Computed values

Cr2SiO4 [Fddd] by DFT-HSE06 -> calculated band gap 4.11 eV
Sn3GeO8 [Immm] by r²SCAN+rVV10 -> elastic shear modulus 101 GPa, tensile modulus 263 GPa
ThHg6 [P4/mmm] by r²SCAN, with independent particles -> k$_{film}$(193 nm) 1.54, n$_{film}$(193 nm) 0.91
BaO$_{8}$Te$_{3}$ [C2/c, #15] by DFT-HSE06 -> calculated band gap 4.22 eV